Simulation summary

Formula, Symmetry, System, Functional, Result
Mg2Sc3GaO8, Cm, "neutral Mg vacancy (site 2 of 2), 28-atom cell, from the pure elements", PBEsol, formation energy 8.98 eV
K₂MoO₂S₂, "C2/c, no. 15", "(001)-oriented surface, d_slab = 8.2 Å", WC, calculated band gap 2.55 eV
O₆SbScSr₂, -, "(010)-oriented slab, approximately 11 Å thick, with S on the outermost O sites", PBEsol, ionization energy 6.40 eV
Pd₄PtRh, "C2/m, no. 12", "(001)-oriented surface, d_slab = 8.4 Å", PBEsol, density of states within about 0.2 eV of the Fermi level 2.266 states/eV per atom
Pt₂ScSn, "P6₃/mmc, no. 194", -, r2SCAN, lattice constant a 4.447 Å; lattice constant c 8.708 Å
MoNb₄, "I4/m, no. 87", "(110)-oriented surface, d_slab = 15.4 Å", HSE12, density of states within about 0.2 eV of the Fermi level 0.775 states/eV per atom
CuMnSe₃Sr, "P2₁/m, no. 11", "(010)-oriented surface, d_slab = 5.9 Å", PBEsol, surface energy 0.55 J/m²
Al₂ScSi, "I4̄m2, no. 119", "(100)-oriented surface, d_slab = 7.7 Å", HISS, work function 3.81 eV